Q: What does PBEsol ΔSCF on r²SCAN+rVV10 geometries give for a C atom (bonded to H and 3 C; one of 3 alike) of intact adsorbed Al(iBu)3 on (101) surface of α-cristobalite SiO2 with a single-silanol density of 4.9 nm⁻² (surface coverage 0.61 nm⁻²) (remark: not checked against measurements)?
A: The core-level C 1s binding-energy shift (relative to C bonded to H and 3 C in gaseous Al(iBu)3) is -0.59 eV.

Task: estimate the PBEsol ΔSCF on r²SCAN+rVV10 geometries result for a C atom (bonded to 3 H and C) of intact adsorbed EtSH on Rh(111) (clean surface) (surface coverage 1.01 nm⁻²) (remark: not checked against measurements; at best metastable, as a reacted form is lower; the hole is probably overscreened in this small cell).
Answer: core-level C 1s binding-energy shift (relative to C bonded to 3 H and C in gaseous EtSH, after adding the adsorbate-free surface's work function) -0.66 eV